DFT results

| formula | space group | system | method | remark | result |
|---|---|---|---|---|---|
| amorphous In-Ga-Zn oxide (In:Ga:Zn = 1:1:4) | - | O atom (of a hydroxyl; neighbours Zn at 2.01 Å (which has 4 O), Zn at 2.02 Å (4 O), Zn at 2.17 Å (4 O); H at 0.974 Å; 0.97 Å from the defect) at an O vacancy holding two H (charge +2; as one H on metal and a hydroxyl; the missing O was bonded to 1 Ga and 2 Zn; nearest metals Ga at 1.8 Å, Zn at 1.9 Å, Zn at 2.9 Å, Ga at 3.3 Å and Zn at 3.4 Å) | r2SCAN ΔSCF | a learned potential made the glass; without the cell's charged background, about 0.2 eV higher per unit of positive charge | core-level O 1s binding-energy shift (relative to its element's mean in the defect-free film) 1.75 eV |
| non-crystalline In–Ga–Zn oxide with [In]:[Ga]:[Zn] = 1:2:1 | - | O atom (neighbours Ga at 1.82 Å (which has 4 O), Ga at 1.96 Å (6 O), Zn at 1.97 Å (5 O)), quenched structure 3, no defects | HSE06 ΔSCF on r2SCAN geometries | not checked against measurements; a learned potential made the glass | core-level O 1s binding-energy shift (relative to its element's mean in the defect-free film) -0.08 eV |
| bare Si(100), with buckled dimers (p(2×2)) | - | O atom (in C6H15O3Si; bonded to C and Si, and to Si of the surface) of reacted Si(OEt)4 (split into C6H15O3Si (on Si) and C2H5O (on Si)), coverage 0.85 per nm² | PBEsol ΔSCF on r2SCAN+rVV10 geometries | not checked against measurements; other products may be lower | core-level O 1s binding-energy shift (relative to O bonded to C and Si in gaseous Si(OEt)4) 1.42 eV |
| bare (0001)-oriented β-Si$_{3}$N$_{4}$ surface | - | O atom (in O2; bonded to O, and to Si of the surface) of reacted O3 (split into O (on Si) and O2 (on N and Si)), at a coverage of 0.67/nm² | PBEsol ΔSCF on r2SCAN+rVV10 geometries | not checked against measurements; the surface is metastable, as it has a lower form; other products may be lower; less sure, as electrons probably drifted into a level that the hole pulls down | core-level O 1s binding-energy shift (relative to O bonded to 2 O in gaseous O3) -10.67 eV |
| α-quartz SiO2 | P3221 | F on O's site next to Zr on Si's site, charge +1, atom: O with 1 Si at 1.62 Å and 1 Zr at 1.90 Å, 1.9 Å from the defect | PBEsol ΔSCF on r2SCAN geometries | such values missed their lab check | core-level O 1s binding-energy shift (relative to the perfect crystal) -0.06 eV |
| glassy InGaZnO$_{4}$ | - | O atom (neighbours Ga at 1.86 Å (which has 4 O), Zn at 1.99 Å (4 O), In at 2.14 Å (6 O); 2.71 Å from the defect) at an O vacancy (charge 0; the missing O was bonded to 3 In and 1 Zn; nearest metals In at 1.5 Å, In at 2.0 Å, In at 2.4 Å, Zn at 2.5 Å and Zn at 3.1 Å) | LAK ΔSCF on r2SCAN geometries | not checked against measurements; a learned potential made the glass | core-level O 1s binding-energy shift (relative to its element's mean in the defect-free film) 0.10 eV |
| β-Ga$_{2}$O$_{3}$ | - | substitutional nitrogen on the oxygen site adjacent to substitutional carbon on the oxygen site (NO–CO), charge +3, on the O site with 3 Ga at 1.84 to 1.94 Å, atom: O with 1 C at 1.38 Å and 2 Ga at 2.05 Å, 1.4 Å from the defect | HSE06 ΔSCF on r2SCAN geometries | such values missed their lab check | core-level O 1s binding-energy shift (relative to the same site in the perfect crystal) 2.95 eV; core-level O 1s binding-energy shift (relative to the mean over O's sites in the perfect crystal) 2.72 eV |
| amorphous oxide of In and Zn in the atomic ratio 2:1 | - | O atom (neighbours In at 2.08 Å (which has 6 O), In at 2.10 Å (5 O), In at 2.14 Å (5 O); 2.88 Å from the defect) at an O vacancy (charge 0; the missing O was bonded to 3 In; nearest metals In at 1.6 Å, In at 2.0 Å, In at 2.3 Å, In at 3.6 Å and In at 3.6 Å) | r2SCAN ΔSCF | not checked against measurements; a learned potential made the glass; it may ionize in a larger cell | core-level O 1s binding-energy shift (relative to its element's mean in the defect-free film) -0.19 eV |
| wurtzite BeO | P63mc | vacancy of Be next to interstitial H, charge -1, atom: O with 1 H at 1.00 Å and 3 Be at 1.68 Å, 1.0 Å from the defect | PBEsol ΔSCF on r2SCAN geometries | such values missed their lab check | core-level O 1s binding-energy shift (relative to the perfect crystal) 0.77 eV |
| amorphous Al2O3 between TiN(001) electrodes with 5.2 more O per nm² | - | O atom (bonded to 2 Al at 1.83 to 1.91 Å and 1 Y at 2.26 Å; bonded to the added Y; 4.2 Å into the amorphous Al2O3 from the electrode's outer plane) at Y on Al's site (3.6 Å into the amorphous Al2O3 from the electrode's outer plane) in a stack | r2SCAN ΔSCF | atoms' shifts narrowly missed their lab check; one small model of the interface; the stack has a lower, rebuilt form; includes a wider rearrangement of the stack; atoms move off their sites | core-level O 1s binding-energy shift (relative to the same atom without the defect) -0.10 eV |
| amorphous InGaZnO$_{4}$ with an amorphous SiO$_{2}$ overlayer | - | O atom (bonded to 1 H at 1.01 Å, 1 Ga at 1.97 Å and 2 In at 2.17 to 2.42 Å; bonded to the added H; 4.1 Å into the amorphous InGaZnO4 from the interface) at Sn on Ga's site with added H (charge +2; 3.1 Å into the amorphous InGaZnO4 from the interface) in a stack | PBEsol ΔSCF on HSE06 geometries | atoms' shifts narrowly missed their lab check; one small model of the interface | core-level O 1s binding-energy shift (relative to the mean line inside the amorphous InGaZnO4 without the defect) 1.99 eV; initial-state part of the O 1s shift (relative to the mean line inside the amorphous InGaZnO4 without the defect) 1.58 eV; final-state (screening) part of the O 1s shift (relative to the mean line inside the amorphous InGaZnO4 without the defect) 0.41 eV |
| amorphous InGa$_{3}$Zn$_{2}$O$_{8}$ with an amorphous Al$_{2}$O$_{3}$ overlayer | - | O atom (bonded to 1 H at 0.96 Å, 1 Ga at 1.85 Å and 1 Zn at 2.16 Å; bonded to the added H; 0.8 Å into the amorphous InGa3Zn2O8 from the interface) at interstitial H (charge +1; 0.7 Å into the amorphous InGa3Zn2O8 from the interface) in a stack | HSE06 ΔSCF | atoms' shifts narrowly missed their lab check; one small model of the interface; includes a wider rearrangement of the stack | core-level O 1s binding-energy shift (relative to the same atom without the defect) 1.57 eV |
| (110)Si/SiO$_{2}$ structure | - | O atom (bonded to 2 Si at 1.64 to 1.66 Å with an angle of 130°; 2.5 Å from the defect's centre; 0.9 Å into the amorphous SiO2 from the interface) at interstitial H (charge +1; 1.2 Å into the Si from the interface) in a stack | PBEsol ΔSCF on HSE06 geometries | atoms' shifts narrowly missed their lab check; one small model of the interface; includes a wider rearrangement of the stack | core-level O 1s binding-energy shift (relative to the same atom without the defect) 0.83 eV; initial-state part of the O 1s shift (relative to the same atom without the defect) 0.86 eV; final-state (screening) part of the O 1s shift (relative to the same atom without the defect) -0.03 eV |
| cation-terminated In$_{0.5}$Ga$_{0.5}$As(001)/Al$_{2}$O$_{3}$ heterostructure | - | O atom (bonded to 3 Al at 1.83 to 1.90 Å; 2.6 Å from the defect's centre; 4.1 Å into the amorphous Al2O3 from the interface) at an O vacancy (charge 0; 5.8 Å into the amorphous Al2O3 from the interface) in a stack | PBEsol ΔSCF on HSE06 geometries | atoms' shifts narrowly missed their lab check; one small model of the interface; the alloy is an ordered stand-in | core-level O 1s binding-energy shift (relative to the same atom without the defect) 0.00 eV; initial-state part of the O 1s shift (relative to the same atom without the defect) 0.10 eV; final-state (screening) part of the O 1s shift (relative to the same atom without the defect) -0.10 eV |
| Si2N2O on Si(001) | - | O atom (bonded to 2 Si at 1.60 to 1.62 Å with an angle of 116°; 2.6 Å from the defect's centre; 4.1 Å into the amorphous Si2N2O from the interface) at a Si dangling bond (backed by two N and one O) with added OH (charge 0; 3.9 Å into the amorphous Si2N2O from the interface) in a stack | r2SCAN ΔSCF on HSE06 geometries | atoms' shifts narrowly missed their lab check; one small model of the interface | core-level O 1s binding-energy shift (relative to the same atom without the defect) 0.40 eV |
| amorphous oxide of In and Zn in the atomic ratio 1:3 | - | O atom (neighbours Zn at 1.96 Å (which has 4 O), Zn at 1.98 Å (4 O), In at 2.06 Å (5 O), Zn at 2.34 Å (5 O)), quenched structure 4, no defects | LAK ΔSCF on r2SCAN geometries | not checked against measurements; a learned potential made the glass | core-level O 1s binding-energy shift (relative to its element's mean in the defect-free film) -0.03 eV |
| amorphous In-Ga-Zn oxide (In:Ga:Zn = 1:4:1) | - | O atom (of a hydroxyl; neighbours Ga at 1.87 Å (which has 4 O), Ga at 2.11 Å (6 O), Ga at 2.22 Å (5 O); H at 1.008 Å; 1.01 Å from the defect) at an O vacancy holding two H (charge +2; as one H on metal and a hydroxyl; the missing O was bonded to 1 In and 2 Ga; nearest metals Ga at 1.6 Å, Ga at 2.0 Å, In at 2.6 Å, Ga at 3.2 Å and Ga at 3.3 Å) | r2SCAN ΔSCF | a learned potential made the glass; without the cell's charged background, about 0.2 eV higher per unit of positive charge | core-level O 1s binding-energy shift (relative to its element's mean in the defect-free film) 1.27 eV |
| clean (10$\bar{1}$0) surface of wurtzite ZnO | - | O atom (in MoO2; bonded to Mo, and to Zn of the surface; one of 2 alike) of the adsorbed product of the step MoO2Cl* → MoO2* + Cl* (earlier: MoO2Cl2 dissociates at its bond to Cl), at a coverage of 0.75/nm² | HSE06 ΔSCF on r2SCAN+rVV10 geometries | not checked against measurements; the product may have lower forms | core-level O 1s binding-energy shift (relative to O bonded to Mo in gaseous MoO2Cl2) -3.28 eV |
| non-crystalline In–Ga–Zn oxide with [In]:[Ga]:[Zn] = 5:1:6 | - | O atom (of a hydroxyl; neighbours Zn at 2.05 Å (which has 4 O), In at 2.15 Å (4 O), Zn at 2.24 Å (5 O); H at 0.974 Å; 0.97 Å from the defect) at interstitial H (charge -1; as a hydroxyl; nearest metals Zn at 2.4 Å, Zn at 2.5 Å, In at 2.5 Å, Zn at 2.5 Å and In at 2.9 Å) | LAK ΔSCF on r2SCAN geometries | a learned potential made the glass; metals trap two of the electrons, and in HSE06 such forms are almost never as stable as charge +1; includes a lasting rearrangement of the glass; without the cell's charged background, about 0.2 eV higher per unit of positive charge | core-level O 1s binding-energy shift (relative to its element's mean in the defect-free film) 2.12 eV |
| amorphous SiO$_{2}$ with an orthorhombic HfO$_{2}$(100) overlayer | - | O atom (bonded to 3 Hf at 2.04 to 2.19 Å; 1.8 Å into the orthorhombic HfO2 from the interface) in a stack | PBEsol ΔSCF on HSE06 geometries | atoms' shifts narrowly missed their lab check; one small model of the interface | core-level O 1s binding-energy shift (relative to the mean line inside the orthorhombic HfO2) -0.08 eV; initial-state part of the O 1s shift (relative to the mean line inside the orthorhombic HfO2) -0.15 eV; final-state (screening) part of the O 1s shift (relative to the mean line inside the orthorhombic HfO2) 0.07 eV |
| amorphous Al$_{2}$O$_{3}$ with an amorphous ZrO$_{2}$ overlayer | - | O atom (bonded to 3 Al at 1.77 to 2.04 Å and 1 Zr at 2.76 Å; 2.4 Å from the defect's centre; 1.6 Å into the amorphous Al2O3 from the interface) at an O vacancy (charge +2; 0.3 Å into the amorphous Al2O3 from the interface) in a stack | HSE06 ΔSCF | atoms' shifts narrowly missed their lab check; one small model of the interface; includes a wider rearrangement of the stack; atoms move off their sites; the defect has rebonded away from its first site; includes this model's interface dipole; not converged with the cell's size | core-level O 1s binding-energy shift (relative to the mean line inside the amorphous ZrO2 without the defect) 1.32 eV |
| hydroxylated monoclinic HfO2(-111), with 2.3 terminal OH and 2.3 bridging OH per nm² | - | O atom (bonded to C and Si, and to Hf of the surface; one of 2 alike) of intact adsorbed SiPh(OMe)3, coverage 0.76 per nm² | HSE06 ΔSCF on r2SCAN+rVV10 geometries | not checked against measurements | core-level O 1s binding-energy shift (relative to O bonded to C and Si in gaseous SiPh(OMe)3) -0.19 eV |
| amorphous In-Ga-Zn oxide (In:Ga:Zn = 4:2:3) | - | O atom (neighbours Zn at 1.94 Å (which has 4 O), In at 2.05 Å (5 O), In at 2.16 Å (5 O)), defect-free, quenched sample 1 | HSE06 ΔSCF on r2SCAN geometries | not checked against measurements; a learned potential made the glass | core-level O 1s binding-energy shift (relative to its element's mean in the defect-free film) -0.01 eV |
| m-ZrO$_{2}$ | - | native oxygen interstitial adjacent to an interstitial hydrogen atom (O$_{i}$–H$_{i}$), charge -1, atom: O with 3 Zr at 2.09 to 2.14 Å and 3 O at 2.32 to 2.63 Å, 2.3 Å from the defect | PBEsol ΔSCF on r2SCAN geometries | such values missed their lab check | core-level O 1s binding-energy shift (relative to the same site in the perfect crystal) -0.61 eV; core-level O 1s binding-energy shift (relative to the mean over O's sites in the perfect crystal) -0.83 eV |
| Si4O5N2 on Si(001) | - | O atom (bonded to 2 Si at 1.64 Å with an angle of 176°; 1.0 Å from the defect's centre; 1.0 Å into the Si from the interface) at a Si vacancy (charge -2; 0.6 Å into the Si from the interface) in a stack | PBEsol ΔSCF on HSE06 geometries | atoms' shifts narrowly missed their lab check; one small model of the interface; atoms move off their sites; includes this model's interface dipole | core-level O 1s binding-energy shift (relative to the mean line inside the amorphous Si4O5N2 without the defect) -1.85 eV; initial-state part of the O 1s shift (relative to the mean line inside the amorphous Si4O5N2 without the defect) -0.71 eV; final-state (screening) part of the O 1s shift (relative to the mean line inside the amorphous Si4O5N2 without the defect) -1.14 eV |
| TiN(111) with a complete O monolayer at the would-be N positions and 1/3 ML of H bound to O | - | O atom (bonded to 3 Ti of the surface) of reacted O3 (split into O (on Ti) and O2 (on Ti)), at a coverage of 1.08/nm² | PBEsol ΔSCF on r2SCAN+rVV10 geometries | not checked against measurements; an idealized termination; other products may be lower | core-level O 1s binding-energy shift (relative to O bonded to O in gaseous O3, after adding the adsorbate-free surface's work function) -7.52 eV |
| amorphous SiO$_{2}$ with an amorphous Al$_{2}$O$_{3}$ overlayer | - | O atom (bonded to 1 H at 0.98 Å, 1 Si at 1.67 Å and 1 Al at 1.95 Å; bonded to the added H; 1.0 Å into the amorphous Al2O3 from the interface) at an O vacancy with added H (charge +3; 1.9 Å into the amorphous Al2O3 from the interface) in a stack | PBEsol ΔSCF on HSE06 geometries | atoms' shifts narrowly missed their lab check; one small model of the interface; includes a wider rearrangement of the stack; atoms move off their sites; the passivant doesn't stay bonded at the defect | core-level O 1s binding-energy shift (relative to the same atom without the defect) 2.81 eV; initial-state part of the O 1s shift (relative to the same atom without the defect) 2.39 eV; final-state (screening) part of the O 1s shift (relative to the same atom without the defect) 0.42 eV |
| non-crystalline In–Ga–Zn oxide with [In]:[Ga]:[Zn] = 4:1:1 | - | O atom (of a hydroxyl; neighbours Ga at 2.00 Å (which has 6 O), In at 2.18 Å (6 O), In at 2.51 Å (6 O); H at 0.993 Å; 0.99 Å from the defect) at interstitial H (charge +1; as a hydroxyl; nearest metals Ga at 2.4 Å, In at 2.6 Å, In at 2.6 Å, In at 2.9 Å and Ga at 3.2 Å) | r2SCAN ΔSCF | a learned potential made the glass; without the cell's charged background, about 0.2 eV higher per unit of positive charge | core-level O 1s binding-energy shift (relative to its element's mean in the defect-free film) 1.40 eV |
| Si(001)/SiO$_{2}$/HfO$_{2}$ structure with lanthanum incorporated in the gate dielectric | - | O atom (bonded to 1 Si at 1.62 Å, 1 Hf at 2.09 Å and 1 La at 2.65 Å; 0.2 Å into the amorphous HfO2 from the SiO2/HfO2 interface nearest the channel's upper face) in a stack | HSE06 ΔSCF | atoms' shifts narrowly missed their lab check; one small model of the interface; includes this model's interface dipole | core-level O 1s binding-energy shift (relative to the mean line inside the amorphous SiO2 on the channel's upper face) -1.16 eV |
| amorphous SiO$_{2}$ with an amorphous Hf$_{0.5}$Zr$_{0.5}$O$_{2}$ overlayer | - | O atom (bonded to 2 Si at 1.63 Å with an angle of 130°; 0.1 Å into the amorphous Hf0.5Zr0.5O2 from the interface) in a stack | r2SCAN ΔSCF on HSE06 geometries | atoms' shifts narrowly missed their lab check; one small model of the interface | core-level O 1s binding-energy shift (relative to the mean line inside the amorphous Hf0.5Zr0.5O2) 1.65 eV |
| bare Co(0001) surface | - | O atom (in CO; bonded to C) of reacted Mo(CO)6 (split into C5MoO5 (on Co) and CO (on Co)), at a coverage of 1.19/nm² | RPBE ΔSCF on r2SCAN+rVV10 geometries | not checked against measurements; other products may be lower | core-level O 1s binding-energy shift (relative to O bonded to C in gaseous hexacarbonylmolybdenum, after adding the adsorbate-free surface's work function) -4.10 eV |
| amorphous oxide of Ga and Zn in the atomic ratio 1:1 | - | O atom (of those within 4 Å) whose 1s level changes most at interstitial H (charge -1) | HSE06 ΔSCF on r2SCAN geometries | not checked against measurements; a learned potential made the glass; without the cell's charged background, about 0.2 eV higher per unit of positive charge; some sites include a lasting rearrangement of the glass; most sites probably have a lower form | core-level O 1s binding-energy shift (relative to its element's mean in the defect-free film, mean over 8 sites) -0.27 eV; core-level O 1s binding-energy shift (relative to its element's mean in the defect-free film, lowest of 8 sites) -0.91 eV; core-level O 1s binding-energy shift (relative to its element's mean in the defect-free film, highest of 8 sites) 0.25 eV |